DFT results

## HfSnTe2Se2, sheet
PBE results
lattice constant a: 3.869 Å
lattice constant b: 7.034 Å
mean distance to the nearest neighbour: 2.757 Å
height between the outermost atoms: 3.417 Å
mean distance from Te to its 3 nearest neighbours: 2.964 Å

## Fe7Co5Ni2 [Cmmm]
EAM (force field) results
volume: 11.4 Å³/atom